DFT results

formula; case; method; IAO partial charge of the central W [e]; partial charge on the leaving oxygen from intrinsic atomic orbital analysis [e]
transition state of the aqueous hydrolytic cleavage of W-O in WO2(OH)-OWO2OH (WO3 model cluster); "6 further explicit waters, in pure water, hydrolysis; at this point: W-O breaks"; ωB97M-V/SMD//B3LYP-D4; 2.10; -0.80